Computed values

We ran HSE06 hybrid DFT on the zirconium titanium iron arsenide Zr3TiFe2As3 (Amm2, orthorhombic) and found that its density of states within about 0.4 eV of the Fermi energy is 0.351 states/eV per atom, its spin polarization P close to the Fermi level is -13.05 %, its maximum spin magnetic moment on a single atom is 2.850 μ_B and its formation energy referenced to the Amm2 phases of Ti4Fe2As3 and Zr4Fe2As3 is -76.80 meV atom⁻¹.
We ran rVV10 on a two-dimensional structure of MnSeTe (P3m1, trigonal) (2-layer slab) and found that its density of states within about 0.2 eV of the Fermi energy is 0.545 states/eV per atom, its spin polarization P close to the Fermi level is 12.95 %, its maximum spin magnetic moment on a single atom is 3.058 μ_B, its E_MAE (easy axis > 0) is 0.020 meV atom⁻¹, its areal magnetocrystalline anisotropy energy density of the film (easy axis positive) is 0.163 mJ/m² and its atomic orbital magnetic moment (most magnetic element) is 0.053 μ_B.
We ran PBEsol+D3(BJ) on Na6TeSeH2 (Fm-3m, cubic) and found that its CBM effective mass is 0.29 m₀.
We ran PET-OMat-S (machine-learned potential) on the strontium ruthenium oxide SrRu2O6 (P-31m, trigonal) and found that its V/N is 14.1 Å3/atom.
We ran r2SCAN+D3(BJ) on Ga8Te5SeS2 (Pm, monoclinic) and found that its enthalpy of formation is -0.51 eV/atom.
We ran LDA+U on the (001) face of lithium manganese fluoride LiMnF4 (P2_1/c, monoclinic) (13.1 Å thin film) and found that its maximum spin magnetic moment on a single atom is 3.718 μ_B.
When the (110) intermetallic TiNi4 surface (I4/m, tetragonal) (15.9 Å thin film) is calculated with WC (remark: doubtful: it includes the strain energy of another functional's geometry), the surface formation energy is 2.71 J/m^2.
We ran DFT (PBEsol) on Ag2BaSiSTe3 (P1, triclinic) and found that its arithmetic mean of the Voigt and Reuss shear moduli is 13.58 GPa, its Young's modulus (Voigt–Reuss–Hill average) is 35.24 GPa and its VRH Poisson's ratio is 0.297.
When the (101) face of titanium tungsten germanide Ti4WGe3 (I4/mcm, tetragonal) (6.8 Å thin film) is calculated with r2SCAN+SOC, the density of states within about 0.2 eV of the Fermi energy is 0.919 states/eV per atom.
We ran PET-MAD-S 1.6 (machine-learned potential) on Ge4SeTe2S (Cm, monoclinic) and found that its ΘD (elastic) is 204.0 K.
When Nb5VNi2 (P-4m2) is calculated with DFT (PBEsol), the density of states within about 0.4 eV of the Fermi energy is 1.193 states/eV per atom, the arithmetic mean of the Voigt and Reuss shear moduli is 84.77 GPa, the Young's modulus (Voigt–Reuss–Hill average) is 222.6 GPa, the largest normal-mode wavenumber at the simulation cell's Brillouin-zone center is 286.1 cm⁻¹, the formation energy referenced to the Pm-3n phases of V3Ni and Nb3Ni is 27.79 meV atom⁻¹ and the VRH Poisson's ratio is 0.313.
When the (100) face of zirconium manganese boride ZrMn2B2 (I4/mmm, tetragonal) (8.4 Å thin film) is calculated with r2SCAN meta-GGA, the surface formation energy is 2.44 J/m^2.
When HfTi3In2Al2 (I4mm) is calculated with PET-OMAD-S (machine-learned potential), the V/N is 17.7 Å3/atom.
When intermetallic Pt4NiCu4 (I4/mmm, tetragonal) is calculated with EAM (force field), the arithmetic mean of the Voigt and Reuss shear moduli is 48.47 GPa, the Young's modulus (Voigt–Reuss–Hill average) is 133.8 GPa, the elastic modulus C11 is 273.7 GPa, the elastic modulus C12 is 116.9 GPa, the elastic modulus C13 is 168.0 GPa and the elastic modulus C33 is 217.4 GPa.
We ran HSE06 hybrid DFT on the (001) MgB2C2 surface (Pnnm, orthorhombic) (9.7 Å thin film) and found that its electron affinity χ is 3.34 eV.
When a substitutional zirconium impurity at the hafnium site in Hf2CSn (R-3m, rhombohedral) (sublattice concentration 1/14) is calculated with MS1 (remark: doubtful: it includes the strain energy of another functional's geometry), the energy of substitution is -0.13 eV.
When a substitutional silver impurity at the rhodium site (site 1 of 2) in intermetallic Rh3Ni2CuAl6 (C2/m, monoclinic) (sublattice concentration 1/9) is calculated with DFT (PBEsol), the energy of substitution is 2.16 eV.
When the americium antimonide AmSb (R-3m, rhombohedral) is calculated with DFT (PBEsol), the a is 4.383 angstrom and the cell parameter along the c axis is 10.85 angstrom.
In the lab, bulk CsGeTaS5 (triclinic) shows a band gap of 1.99 eV. We ran HSE06 hybrid DFT on the (010) CsGeTaS5 surface (P-1, triclinic) (13.2 Å thin film) and found that its theoretical band gap Eg is 2.09 eV.
We ran DFT (PBEsol) on the (100) face of yttrium platinum gallium silicide YPt2GaSi (P4/nmm, tetragonal) (8.3 Å thin film) and found that its theoretical band gap Eg is 0.00 eV.
When the (11-20) intermetallic FeCo6Pd surface (P3m1, trigonal) (5.0 Å thin film) is calculated with HSE12 (remark: doubtful: the run may have ended in a false, metastable or unconverged electronic or spin state), the magnetic moment is 1.96 μB/atom.
When the (11-20) In5Te2Se2S surface (R3m, rhombohedral) (8.3 Å thin film) is calculated with SevenNet-l3i5 (machine-learned potential), the surface formation energy is 0.10 J/m^2.
When a substitutional indium impurity at the tin site (site 1 of 2) in intermetallic TiPt12Sn3 (P4/mmm, tetragonal) (sublattice concentration 1/6) is calculated with r2SCAN meta-GGA, the density of states within about 0.4 eV of the Fermi energy is 0.361 states/eV per atom.
We ran r2SCAN meta-GGA on intermetallic FePd6Cu2 (Fmmm, orthorhombic) and found that its magnetic moment is 0.53 μB/atom.